Computed values

a-InGaZnO4 with OH coverage of 6.9 nm⁻², Mo atom (in HMoO3; bonded to 3 O, and to O of the surface) of the adsorbed product of the step O-MoO2Cl* + H2O → O-MoO2(OH)* + HCl (earlier: MoO2Cl2 binds at O-H and loses Cl as HCl), coverage = 0.86/nm2 / PBEsol ΔSCF on r2SCAN+rVV10 geometries (remark: its lab check passed, but had no case like this; one small patch, and a learned potential made the glass; the surface is metastable, as it has a lower form; its calibration, in a metal, may not carry over; the product may have lower forms; less sure, as electrons probably drifted into a level that the hole pulls down; functionals disagree widely; less sure for a transition metal in a compound) / Mo 3d5/2 core-level binding energy (CLBE, from the surface's pre-adsorption vacuum level, aligned to one measured peak): 236.81 eV
alpha-quartz SiO2 (P3_221), Cd_{Si} center, total magnetization (μB): 1 for q = -1, 0 for q = -2 / HSE06 (remark: such values missed their lab check) / luminescence band width at 0 K for capture of a hole by the defect with charge -2: 0.49 eV